Calculated properties

PBEsol gives AgCuSn2 (#164) an elastic stiffness c13 of 57.14 GPa, an elastic stiffness c33 of 139.2 GPa, an elastic stiffness c44 of 41.22 GPa, a Voigt-Reuss-Hill Poisson ratio ν_VRH of 0.338, an isotropic aggregate VP of 3.844 km s⁻¹ and a transverse sound velocity vt of the polycrystalline aggregate of 1.903 km s⁻¹.
LDA predicts that NbW2 (#139) has an elastic stiffness c13 of 184.9 GPa, an elastic stiffness c33 of 471.2 GPa, an elastic stiffness c44 of 112.9 GPa, a Voigt-Reuss-Hill Poisson ratio ν_VRH of 0.307, an isotropic aggregate VP of 5.304 km s⁻¹ and a transverse sound velocity vt of the polycrystalline aggregate of 2.797 km s⁻¹.
PBEsol predicts that MgIn2GeN4 (#82) has an elastic stiffness c13 of 119.5 GPa, an elastic stiffness c33 of 200.9 GPa, an elastic stiffness c44 of 100.2 GPa, a Voigt-Reuss-Hill Poisson ratio ν_VRH of 0.297, an isotropic aggregate VP of 6.349 km s⁻¹ and a transverse sound velocity vt of the polycrystalline aggregate of 3.410 km s⁻¹.
PBEsol gives TiNbC2 (P4/mmm) an elastic stiffness c13 of 122.4 GPa, an elastic stiffness c33 of 644.8 GPa, an elastic stiffness c44 of 185.2 GPa, a Voigt-Reuss-Hill Poisson ratio ν_VRH of 0.209, an isotropic aggregate VP of 9.434 km s⁻¹ and a transverse sound velocity vt of the polycrystalline aggregate of 5.719 km s⁻¹.
PBEsol gives HfTiN2 (R3m) an elastic stiffness c13 of 141.5 GPa, an elastic stiffness c33 of 339.3 GPa, an elastic stiffness c44 of 81.43 GPa, a direction-averaged ωp of 4.509 eV, an intraband plasma energy for polarisation parallel to the basal plane of 4.534 eV and an intraband plasma frequency ωp (E ∥ c) of 4.458 eV.